Simulation summary

When an unsupported 6-cation-layer (100) slab cleaved from ferroelectric o-Hf0.5Zr0.5O2 (Pca21) (polar axis c, Hf and Zr in alternate planes, 1×2 cell, bare, doped with 1 La for Hf and 1 F for O per 51 Å² cell, dopants in the outermost cation layer at the face with the lower vacuum level before doping) is calculated with r2SCAN on r2SCAN+rVV10 geometries (remark: the same calculation in r2SCAN+rVV10 missed its lab check; the doped film is only metastable), the energy of segregation from the slab's innermost layers (negative when energetically favourable) is -2.250 eV per La.
When an unsupported 6-cation-layer (100) slab cleaved from ferroelectric o-HfO2 (Pca21) (polar axis c, 1×2 cell, bare, 1 La for Hf and 1 F for O per 51 Å² cell, dopants in the second cation layer) is calculated with PBEsol on r2SCAN+rVV10 geometries (remark: the same calculation in r2SCAN+rVV10 missed its lab check), the energy of segregation from the slab's innermost layers (negative when energetically favourable) is -0.317 eV per La.
When a free-standing (110) film of 6 cation layers cut from rutile (P42/mnm) TiO2 (2×1 cell, bare, doped with 1 La for Ti and 1 F for O per 38 Å² cell, dopants in the second cation layer) is calculated with r2SCAN+rVV10 (remark: this method missed its lab check), the energy of segregation from the slab's innermost layers (negative when energetically favourable) is -0.727 eV per La.
When an unsupported 6-cation-layer (100) slab cleaved from ferroelectric o-ZrO2 (Pca21) (polar axis c, 1×2 cell, bare, 1 La for Zr and 1 F for O per 51 Å² cell, dopants in the second cation layer) is calculated with r2SCAN on r2SCAN+rVV10 geometries (remark: the same calculation in r2SCAN+rVV10 missed its lab check), the energy of segregation from the slab's innermost layers (negative when energetically favourable) is -0.419 eV per La.